Calculated properties

## Sc8P3S4 [C2/m], neutral scandium vacancy (V(Sc)) (next to 3 P and 3 S), supercell of 30 atoms
DFT-r2SCAN results
DOS within ~0.4 eV of EF: 0.377 states/eV per atom

## Zr2Ta3Ge4 [P21/c]
DFT-r2SCAN results
a-axis lattice constant: 6.977 angstrom
b-axis length: 6.965 angstrom
unit-cell edge length c: 6.853 angstrom

## HfAuZn4 [Cmmm]
DFT-r2SCAN results
a-axis lattice constant: 4.303 angstrom
b-axis length: 7.456 angstrom
unit-cell edge length c: 5.898 angstrom
calculated density: 11.18 g cm⁻³
mean nearest-neighbour distance: 2.619 angstrom
average distance between Au and its 14 nearest neighbours: 2.899 angstrom

## RhCu2Al4 [Cmmm], neutral aluminum-on-rhodium antisite (Al(Rh)), supercell of 42 atoms
DFT-r2SCAN results
DOS within ~0.4 eV of EF: 0.189 states/eV per atom